First-principles data

Compound, Space group, Functional, Change in cohesive energy on going from DFT to diffusion QMC [eV per atom]
ordered BeTe₀.₅Se₀.₅, "I-42d, #122", "diffusion Monte Carlo on cohesion (with LDA's fixed nodes, against r2SCAN+rVV10)", -0.23
AlSiS, "R-3m, #166", "diffusion Monte Carlo on cohesion (with LDA's fixed nodes, against r2SCAN+rVV10)", -0.15